Simulation summary

FeCoGa in I4mm was studied in r2SCAN meta-GGA (remark: doubtful), where its shear modulus (Hill average) equals 65.02 GPa, its Young's modulus (Hill average) equals 170.5 GPa, its elastic constant C11 equals 197.9 GPa, its elastic constant C12 equals 127.6 GPa, its elastic constant C13 equals 129.6 GPa and its elastic constant C33 equals 186.8 GPa.

Within PET-OMat-S (machine-learned potential), Mo substituting for Bi (next to 4 Se and 2 Te) in Bi3TeSe3 in P21/m (1 in 12) is found to have a substitution energy of 1.72 eV.

Within OFR2, a (001)-oriented MoBa2O4 surface in I4/mmm (13.5 Å slab) (remark: doubtful: it includes the strain energy of another functional's geometry) is found to have a surface energy of 0.54 J/m².

Within r2SCAN meta-GGA, Sn replacing Ga in Ga2Zn5La in Immm (site fraction 1/8) is found to have a substitution energy of 0.55 eV.

Within r²SCAN+D3(BJ)-ATM, As replacing O in hafnium germanate in I4_1/a (site fraction 1/16) is found to have a net spin moment of the cell of 1 μB and a largest spin moment on one atom of 0.193 μB.

Within DFT (PBEsol), the (11-20) surface of Cu2AsCl in P3m1 (10.0 Å film) is found to have a computed band gap of 0.00 eV.

Within HSE06 hybrid DFT, a (001)-oriented In2Ni2Ca surface in C2/m (9.7 Å slab) is found to have a computed band gap of 0.00 eV.

Within MACE-MPA-0 (machine-learned potential), Zr3Ti4N7 in R-3m is found to have a shear modulus (Hill average) of 137.0 GPa, a Young's modulus (Hill average) of 348.9 GPa, an elastic constant C11 of 431.0 GPa, an elastic constant C12 of 157.1 GPa, an elastic constant C13 of 180.4 GPa and an elastic constant C33 of 413.3 GPa.

P replacing O in anti-CdI2-type dititanium oxide (site fraction 1/9) was studied in MACE-MPA-0 (machine-learned potential), where its substitution energy equals 3.99 eV.

Within PET-MAD-S 1.6 (machine-learned potential), Ti10B5CSi4 in Pm is found to have a formation energy of -0.56 eV per atom.

Within DFT-LDA, TaTiC2 in P-3m1 (remark: doubtful: it includes the strain energy of another functional's geometry) is found to have a formation energy of -0.79 eV per atom.

Sc replacing Nb in D022 niobium trialuminide in I4/mmm (20% Sc doping) was studied in DFT (PBEsol), where its density of states within about 0.4 eV of the Fermi level equals 0.294 states/eV per atom.

InV5B2 in Immm was studied in r²SCAN+D3(BJ), where its density of states within about 0.4 eV of the Fermi level equals 0.547 states/eV per atom.

Within PET-MAD-S 1.6 (machine-learned potential), Pb4Cs4I3Cl9 in Pm is found to have a bulk modulus of 15 GPa.

The (110) surface of Pd3Zn2O8 in C2/m (10.0 Å film) was studied in r2SCAN meta-GGA, where its ionization energy equals 6.62 eV.

a (010)-oriented Nb3Ta10 surface in P-1 (5.4 Å slab) was studied in r²SCAN+SOC, where its work function equals 3.86 eV.

a (100)-oriented rubidium tin trichloride surface in P2_1/m (10.9 Å slab) was studied in DFT-LDA (remark: doubtful: it includes the strain energy of another functional's geometry), where its surface energy equals 0.15 J/m².

Within DFT (PBEsol), a (001)-oriented film of RhAsTe (~12 Å thick) is found to have an ionization energy of 4.80 eV.

A (110)-oriented film of Cu4Pd4Mn (thickness ≈ 11 Å, indices referred to the ordered cell) was studied in HSE06 hybrid DFT, where its work function equals 4.78 eV.

The (110) surface of Rh2CoAl in Fm-3m (8.3 Å film) was studied in DFT (PBEsol) (remark: doubtful), where its spin polarisation near the Fermi level equals -72.65 %.

In replacing Ge (site 1 of 3) in Ni2Pt3Ti5Ge5 in C2 (site fraction 1/10) was studied in WC, where its computed widest gap near the Fermi level equals 0.646 eV and its computed gap between filled and empty levels equals 0.000 eV.

Within r²SCAN+D3(BJ)-ATM, a neutral vacant In site in InTi3O in Cmcm (pure-element reservoirs, 30-atom supercell) is found to have a formation energy of 2.71 eV.

Neutral interstitial Se in W2Ta2S3Se5 in Pm (pure-element reservoirs, 24-atom supercell) was studied in HSE06+D3(BJ) (remark: doubtful: it includes the strain energy of another functional's geometry), where its formation energy equals 1.52 eV.

Within DFT (PBEsol), a (100)-oriented Zn2Hg2CdSe5 surface in I-4m2 (6.3 Å slab) is found to have a surface energy of 0.33 J/m².

a (100)-oriented Nb2ZrHfSi2 surface in I4mm (5.7 Å slab) was studied in DFT (PBEsol), where its surface energy equals 2.57 J/m².

Within r2SCAN meta-GGA, Hg2SiS4 in I-42m is found to have a hole mass (harmonic mean over directions) of 0.738 m_e.

Within MACE-MPA-0 (machine-learned potential), Co replacing Si in C40 tungsten disilicide (site fraction 1/18) is found to have a substitution energy of 0.08 eV.

Within PET-OMat-S (machine-learned potential), a (001)-oriented CuAg6Au5 surface in Immm (12.0 Å slab) is found to have a surface energy of 0.82 J/m².

Within optB88-vdW, Ti replacing Au in A15 AuTa3 (site fraction 1/8) (remark: doubtful: it includes the strain energy of another functional's geometry) is found to have a substitution energy of -0.45 eV.

Within DFT-LDA, a (110)-oriented AlZn3 surface in P4/mmm (9.8 Å slab) is found to have a density of states within about 0.2 eV of the Fermi level of 0.431 states/eV per atom.

Within evGW0@PBEsol, Rb4CuAu3O8 in Cm is found to have a computed band gap of 3.53 eV.

Within DFT-LDA, a (010)-oriented CdMgSSe surface in Cm (8.3 Å slab) (remark: doubtful: it includes the strain energy of another functional's geometry) is found to have a surface energy of 0.49 J/m².